DFT results

According to transition-state theory on optB88-vdW//r2SCAN+rVV10, tricarbonyl(trimethylenemethane)ruthenium adsorbed on a full inhibitor layer of benzotriazole (bound by benzotriazole + OH* → C6H4N3* + H2O; 2.1 per nm²), less one molecule per cell, on a-SiO2 (4.1 OH/nm²) (surface cell area 1.45 nm²) (remark: not checked against measurements; one patch of a glass that a learned potential made; the reference layer relaxed to a lower form; the slab has a lower form; with estimated vibrations) has an Arrhenius parameter E_a of molecular desorption at 250 °C of 0.83 eV, a log10 k_des (k_des in s⁻¹) for desorption of the intact molecule at 150 °C of 7.6, a log10 k_des (k_des in s⁻¹) for desorption of the intact molecule at 250 °C of 9.5 and a log10 k_des (k_des in s⁻¹) for desorption of the intact molecule at 350 °C of 10.8.
At the transition-state theory on r2SCAN+rVV10 level, H2O adsorbed on a full inhibitor layer of pivalic acid (bound by tBuCOOH + NH2* → C5H9O2* + NH3; 3.4 per nm²) on a-Si3N4 slab terminated by NH2 (4.3 nm⁻²) and NH (4.3 nm⁻²) (surface cell area 1.16 nm²) (remark: this method missed its lab check on layers' densities and losses; one patch of a glass that a learned potential made; the slab has a lower form) shows an Arrhenius parameter E_a of molecular desorption at 250 °C of 0.35 eV, a log10(A_des / s⁻¹) for molecular desorption at 250 °C of 16.2, a log10 k_des (k_des in s⁻¹) for desorption of the intact molecule at 150 °C of 12.0 and a log10 k_des (k_des in s⁻¹) for desorption of the intact molecule at 250 °C of 12.8.